When the cesium monoxide(11-20) surface (#166) (film thickness 6.4 Å) is calculated with DFT-PBE, the ionization energy is 2.26 eV.
We ran DFT-PBE on the (010) surface of Nb2O5 (Pmmn) (19.3 Å film) and found that its ionization energy is 5.89 eV. When Nb2O5 (phase not stated) is measured, the ionisation energy is 7.79 eV.
When the Ga2AlN3(11-20) surface (#156) (film thickness 6.3 Å) is calculated with DFT (LDA), the ionization energy is 6.10 eV.
We ran DFT-PBE on the K2PtH4(100) surface (#139) (film thickness 5.7 Å) and found that its ionization energy is 4.54 eV.
We ran PBE+D3(BJ) on an atomically thin sheet of ordered Sb2S1.5Te1.5 (#8) (layer number N = 1) (remark: doubtful) and found that its ionization energy is 4.85 eV.
We ran DFT-HSE06 on the tetraindium triselenide(110) surface (#58) (film thickness 9.3 Å) (remark: doubtful: the step to a band edge, which was taken from another method's bands, may not hold here) and found that its ionization energy is 4.75 eV.
We ran DFT-PBEsol on the BaCa2F6(10-10) surface (#164) (film thickness 7.0 Å) and found that its ionization energy is 7.29 eV.
When the chalcopyrite AGS(110) surface (#122) (film thickness 14.0 Å) is calculated with PBE+D3(BJ), the ionization energy is 5.82 eV.
When the ordered Ga0.75In0.25N(010) surface (#8) (film thickness 8.3 Å) is calculated with HSE06@PBE, the ionization energy is 6.39 eV.
We ran DFT-HSE06 on an atomically thin sheet of Bi4Sb2Te9 and found that its ionization energy is 5.55 eV.
We ran DFT-r2SCAN on the CuGaPCl(11-20) surface (#160) (film thickness 7.7 Å) and found that its ionization energy is 5.62 eV.
When the (110) surface of ScAlN2 (P4/mmm) (4.3 Å film) is calculated with DFT-PBEsol, the ionization energy is 3.61 eV.
When a sheet of InGaSe2 is calculated with DFT-PBE, the ionization energy is 5.80 eV.
When a sheet of BN (P-6m2) (4 layers) is calculated with DFT (LDA) (remark: doubtful), the ionization energy is 6.16 eV.
When the (100) surface of InCu3O2 (P2) (4.6 Å film) is calculated with DFT-PBEsol, the ionization energy is 4.46 eV.
We ran PBE+D3(BJ) on an atomically thin sheet of ordered Hf0.75Zr0.25S2 (#12) (layer number N = 1) and found that its ionization energy is 6.36 eV.